{"formula": "1L WSSe (S-W-Se, S side down) on 1L WSe₂ in the AbA CbC configuration", "case": "stacking sequence read from the bottom up, capital letters denote anions, lattice-matched by strain", "xc": "RPA@PBEsol on r²SCAN+rVV10 geometries", "remark": "not checked against measurements; sensitive to the layer spacing, which this method didn't relax", "stacking energy relative to AbA BaB [meV per unit cell]": 18.95}
{"formula": "a bilayer of MoSSe (S-Mo-Se from the bottom) on MoSSe (Se-Mo-S from the bottom) in AbA CbC stacking", "case": "sites lettered from the bottom, anions in capitals", "xc": "DFT-LDA", "remark": "not checked against measurements", "stacking energy relative to AbA BaB [meV per unit cell]": 14.84, "d_int (distance between the layers' facing atomic planes) [Å]": 2.884, "rigid-layer shear mode frequency [cm^-1]": 19.4, "rigid-layer breathing mode frequency [cm^-1]": 29.4}
{"formula": "antiparallel bilayer of WSe2 midway between AbA BaB and AbA CbC stacking", "case": "bottom-up stacking notation, uppercase anions", "xc": "r²SCAN+rVV10", "remark": "not checked against measurements", "stacking energy relative to AbA BaB [meV per unit cell]": 23.64, "d_int (distance between the layers' facing atomic planes) [Å]": 3.410}
{"formula": "antiparallel bilayer of WS2 midway between AbA BaB and AbA CbC stacking", "case": "bottom-up stacking notation, uppercase anions", "xc": "rev-vdW-DF2", "remark": "not checked against measurements; sensitive to the choice of valence shells", "stacking energy relative to AbA BaB [meV per unit cell]": 21.94, "d_int (distance between the layers' facing atomic planes) [Å]": 3.188}
{"formula": "1L MoSSe (Se-Mo-S, Se side down) on 1L WSe₂ in the AbA CbC configuration", "case": "stacking sequence read from the bottom up, capital letters denote anions, lattice-matched by strain", "xc": "HSE06-D3(BJ) on r²SCAN+rVV10 geometries", "remark": "not checked against measurements; sensitive to the layer spacing, which this method didn't relax", "stacking energy relative to AbA BaB [meV per unit cell]": 37.38}